When Cs$_{11}$BaYZr$_5$As$_{12}$ [P1] is calculated with r²SCAN, the D$_{calc}$ is 4.19 g/cm3, the ΔE vs. competing phases is 27 meV per atom and the cohesive energy (E$_{coh}$) is 3.49 eV/atom.
When MnFeSi$_3$ [P$\bar{4}$c2] is calculated with r²SCAN, the D$_{calc}$ is 5.32 g/cm3, the ΔE vs. competing phases is 178 meV per atom, the cohesive energy (E$_{coh}$) is 4.50 eV/atom and the total DOS at the Fermi energy is 0.29 per eV per atom.
When CuBS2 [Pca21] is calculated with r²SCAN, the D$_{calc}$ is 4.08 g/cm3, the ΔE vs. competing phases is -12 meV per atom and the cohesive energy (E$_{coh}$) is 4.44 eV/atom.
When K$_2$CdZn$_2$GeTe$_6$ [C2/c] is calculated with r²SCAN, the D$_{calc}$ is 4.61 g/cm3, the ΔE vs. competing phases is 25 meV per atom and the cohesive energy (E$_{coh}$) is 2.59 eV/atom.